When FFrHO₃P (space group P1̄, #2) is calculated with DFT-r2SCAN, the distance to the next valence band is 0.28 eV.
When SrCrSn2F8 (space group Pmmm) is calculated with r2SCAN+U, the electron mass (along a) is 1.5 m_e, the electron mass (along c) is 8.0 m_e and the electron mass (along b) is 12 m_e.